First-principles data

r2SCAN gives an In dangling bond (backed by two P and one O) with added OH near the interface of HfO2 on In-terminated InP(001) (interface 2: InP(001)/HfO₂, lower InP face, cation termination, 1.0 Å into InP) (remark: one site in one model; the carrier is trapped on other atoms nearby; the site was built around H, so may be tight; a lower structure may be missing; the passivant also bonds to other atoms; its depth differs with its charge; not checked against measurements) a binding energy (positive if bound) relative to a free OH radical (charge 0 before and after) of 3.89 eV.

r2SCAN gives an N vacancy with added OH near the interface of Al2O3 on GaN(0001) (interface 1 (Al₂O₃ on Ga-polar GaN(0001)), 1.5 Å into the GaN) (remark: one site in one model; the defect moves or rebonds away from this site; includes a wider rearrangement of the stack; the passivant doesn't stay bonded at the defect; not checked against measurements) a binding energy (positive if bound) relative to a free OH radical (charge +2 before and after) of 4.28 eV, a binding energy (positive if bound) relative to a free OH radical (Fermi level at mid-gap of GaN) of 3.49 eV and a binding energy (positive if bound) relative to a free OH radical (Fermi level at the CBM of GaN) of 4.08 eV.

HISS predicts that a Si dangling bond (backed by three Si) with added OH near the interface of SiO2 on Si0.75Ge0.25(001) strained to Si (within Si₀.₇₅Ge₀.₂₅, 0.8 Å from interface no. 2) (remark: one site in one model; the site was built around H, so may be tight; a lower structure may be missing; its depth differs with its charge; not checked against measurements) has a binding energy (positive if bound) relative to a free OH radical (charge 0 before and after) of 4.51 eV, a binding energy (positive if bound) relative to a free OH radical (Fermi level at the VBM of Si0.75Ge0.25) of 4.51 eV, a binding energy (positive if bound) relative to a free OH radical (Fermi level at mid-gap of Si0.75Ge0.25) of 4.51 eV and a binding energy (positive if bound) relative to a free OH radical (Fermi level at the CBM of Si0.75Ge0.25) of 4.34 eV.